{"formula": "Ba2CoNNa", "sg": "P4/mmm, no. 123", "xc": "HSE06", "volume per atom [Å³ per atom]": 25.0}
{"formula": "CdHg2Te3", "sg": "P-3m1, no. 164", "xc": "HSE06", "remark": "doubtful", "DOS near EF (about ±0.2 eV) [states/eV per atom]": 0.455}